DFT results

Cs2NpO2S2 (#12)
functional: r2SCAN+rVV10
absolute local spin moment on Np including SOC: 0.84 μ_B

Pt2CrSe6 (#12)
functional: r2SCAN+rVV10
absolute local spin moment on Cr including SOC: 2.82 μ_B
net spin magnetisation including spin-orbit coupling: 2.65 μB per formula unit

La2PuTaN5 (#36)
functional: r2SCAN
absolute local spin moment on Pu including SOC: 3.41 μ_B
net spin magnetisation including spin-orbit coupling: 3.84 μB per formula unit

Hf2FeCo2 (#71)
functional: r2SCAN
absolute local spin moment on Fe including SOC: 2.73 μ_B
absolute local spin moment on Co including SOC: 1.09 μ_B

Ac2PuO6 (#58)
functional: r2SCAN
absolute local spin moment on Pu including SOC: 1.79 μ_B
net spin magnetisation including spin-orbit coupling: 1.87 μB per formula unit

AgNpBr4 (#10)
functional: r2SCAN+rVV10
absolute local spin moment on Np including SOC: 3.61 μ_B
net spin magnetisation including spin-orbit coupling: 3.88 μB per formula unit

NaTlNpS3 (P21/m)
functional: r2SCAN+rVV10
absolute local spin moment on Np including SOC: 2.73 μ_B

Ti2MnPt2CuGa2 (#115)
functional: r2SCAN
absolute local spin moment on Mn including SOC: 3.53 μ_B

Cs3Re2SF10 (#139)
functional: r2SCAN
absolute local spin moment on Re including SOC: 0.67 μ_B

TaW2Fe9 (R-3m)
functional: r2SCAN
absolute local spin moment on Ta including SOC: 0.49 μ_B
absolute local spin moment on Fe including SOC: 2.51 μ_B
net spin magnetisation including spin-orbit coupling: 20.63 μB per formula unit

Ba3TiSb3 (#64)
functional: r2SCAN+rVV10
absolute local spin moment on Ti including SOC: 0.35 μ_B

PuSI (Pmmn)
functional: r2SCAN+rVV10
absolute local spin moment on Pu including SOC: 4.57 μ_B
net spin magnetisation including spin-orbit coupling: 4.86 μB per formula unit

K2NpCl7 (#15)
functional: r2SCAN+U
absolute local spin moment on Np including SOC: 2.04 μ_B
net spin magnetisation including spin-orbit coupling: 1.90 μB per formula unit

BiCu3Mn4O12 (#204)
functional: r2SCAN+U
absolute local spin moment on Cu including SOC: 0.67 μ_B
absolute local spin moment on Mn including SOC: 2.90 μ_B
net spin magnetisation including spin-orbit coupling: 10.00 μB per formula unit

V2CoIr9 (P4/mmm)
functional: r2SCAN
absolute local spin moment on Co including SOC: 2.06 μ_B

Fe2HfSb (P63/mmc)
functional: r2SCAN
absolute local spin moment on Fe including SOC: 2.18 μ_B
absolute local spin moment on Hf including SOC: 0.16 μ_B